First-principles data

With MACE-MPA-0 (machine-learned potential), we obtain for Nb2MnIn (space group P4/mmm, No. 123) (remark: without LO-TO splitting) a highest phonon wavenumber at q = 0 (without LO–TO splitting) of 197 cm^-1.